Calculated properties

| compound | case | theory | remark | (+2/+1) charge transition level above the a-La2O3 VBM [eV] | (+2/+1) charge transition level below the CBM of amorphous La2O3 [eV] | (+2/+1) charge transition level above the a-HfO2 VBM [eV] | (+2/+1) charge transition level below the CBM of amorphous HfO2 [eV] |
|---|---|---|---|---|---|---|---|
| V_O defect in the interface region of a-La2O3 on a-HfO2 | 2.3 Å from interface 1 in a-HfO2, coordinated by 3 Hf | hybrid DFT (HSE06) | one site in one model; not converged with the cell's size; a lower structure may be missing; this method missed its lab check | 3.25 | 1.47 | 3.93 | 1.62 |